Computed values

monoclinic Ca₄Zr₃O₁₀ (P2₁/c) by DD-PBE0 on r2SCAN+rVV10 geometries (remark: the Ruddlesden-Popper cell can't hold tilts that may lower it) -> calculated band gap 6.28 eV
polar orthorhombic ZrO₂ (space group Pca2₁), (001) film at +3% biaxial strain by HSE06 on r2SCAN+rVV10 geometries (remark: not checked against measurements) -> calculated band gap 5.56 eV